When the Fe-Al compound FeAl₂ (space group #227) is calculated with r2SCAN meta-GGA, the V/N is 13.6 A^3/atom.

We ran r2SCAN meta-GGA on chromium cobalt aluminum boride (Cr₄CoAl₂B₄) (space group #71) and found that its V/N is 9.3 A^3/atom.